| Compound | Symmetry | Functional | Remark | Energy of mixing ΔE_mix (reference states: V3Si and Cr3Si, both in space group Pm-3n) [meV per atom] |
|---|---|---|---|---|
| V5CrSi2 | P-4m2 | DFT (LDA) | doubtful: it includes the strain energy of another functional's geometry | -22.51 |